methylated amorphous SiO2 with 2.8 Si-CH3/nm² and 1.4 OH/nm² (model of SiOCH), reaction C6H15Si* + H2 → C6H16Si + H* at a full inhibitor layer of butyl(dimethylamino)dimethylsilane (bound by SiMe2(nBu)(NMe2) + H* → SiC6H15* + C2H7N; 0.7 per nm²), A = 1.45 nm², P = 10 Pa
functional: transition-state theory on HSE06-D3(BJ)//r2SCAN+rVV10
remark: r2SCAN+rVV10 missed its lab check on layers' densities and losses; one patch of a glass that a learned potential made; the slab may have a lower form
log10 of the net rate per site in s⁻¹ at 150 °C, ignoring competing reactions: -28.4
log10 of the net rate per site in s⁻¹ at 250 °C, ignoring competing reactions: -22.5
log10 of the net rate per site in s⁻¹ at 350 °C, ignoring competing reactions: -18.5
log10 of the net rate per site in s⁻¹ at 450 °C, ignoring competing reactions: -15.6

amorphous Si3N4 with 4.3 NH2 and 4.3 NH per nm², reaction [C5H9O2]* + HfCp(NMe2)3 → NMe2* + [C5H9O2]Hf(C5H5)(NMe2)2 (HfCp(NMe2)3 = (cyclopentadienyl)tris(dimethylamido)hafnium) at a full inhibitor layer of pivalic acid (bound by tBuCOOH + NH2* → C5H9O2* + NH3; 3.4 per nm²), less one molecule per cell,, 1.16 nm² cell, gas at 10 Pa
functional: transition-state theory on optB88-vdW//r2SCAN+rVV10
remark: not checked against measurements; from a constrained structure, not a true saddle; its edge-sharing tetrahedra may be unusually reactive; one patch of a glass that a learned potential made; the final products' energy is unknown; the slab has a lower form; with estimated vibrations
log10 of the net rate per site in s⁻¹ at 150 °C, ignoring competing reactions: -45.7
log10 of the net rate per site in s⁻¹ at 250 °C, ignoring competing reactions: -37.8
log10 of the net rate per site in s⁻¹ at 350 °C, ignoring competing reactions: -32.4

a-Al2O3 with a surface OH coverage of 7.2 per nm², reaction O-H* + Ru(EtCp)(NC4H4) → O-Ru(NC4H4)* + EtCpH (Ru(EtCp)(NC4H4) = (ethylcyclopentadienyl)(pyrrolyl)ruthenium), A = 1.11 nm², P = 10 Pa
functional: transition-state theory on HSE06-D3(BJ)//r2SCAN+rVV10
remark: r2SCAN+rVV10 missed its lab check on sticking probabilities; a lower path may exist; an upper limit; one patch of a glass that a learned potential made; the slab has a lower form; with estimated vibrations
log10 of the net rate per site in s⁻¹ at 150 °C, ignoring competing reactions: -23.5
log10 of the net rate per site in s⁻¹ at 250 °C, ignoring competing reactions: -15.7
log10 of the net rate per site in s⁻¹ at 350 °C, ignoring competing reactions: -10.5
log10 of the net rate per site in s⁻¹ at 450 °C, ignoring competing reactions: -8.1

clean W(110), reaction Mo(NtBu)2(NMe2)2 → Mo(NtBu)2(NMe2)* + NMe2* (Mo(NtBu)2(NMe2)2 = bis(tert-butylimido)bis(dimethylamido)molybdenum) at a full inhibitor layer of aniline (bound by aniline → C6H6N* + ½ H2; 2.0 per nm²), less one molecule per cell,, A = 1.48 nm², P = 10 Pa
functional: transition-state theory on optB88-vdW//r2SCAN+rVV10
remark: not checked against measurements; with estimated vibrations
log10 of the net rate per site in s⁻¹ at 150 °C, ignoring competing reactions: 4.1
log10 of the net rate per site in s⁻¹ at 250 °C, ignoring competing reactions: 4.1
log10 of the net rate per site in s⁻¹ at 350 °C, ignoring competing reactions: 3.6

bare Ru(0001), reaction SiH2(NEt2)2 → SiH(NEt2)2* + H* (SiH2(NEt2)2 = bis(diethylamino)silane) at a full inhibitor layer of aniline (bound by aniline → C6H6N* + ½ H2; 1.9 per nm²), 1.57 nm² cell, gas at 10 Pa
functional: transition-state theory on optB88-vdW//r2SCAN+rVV10
remark: not checked against measurements; assumes that the H is carried off; with estimated vibrations
log10 of the net rate per site in s⁻¹ at 150 °C, ignoring competing reactions: 4.3
log10 of the net rate per site in s⁻¹ at 250 °C, ignoring competing reactions: 4.2
log10 of the net rate per site in s⁻¹ at 350 °C, ignoring competing reactions: 4.2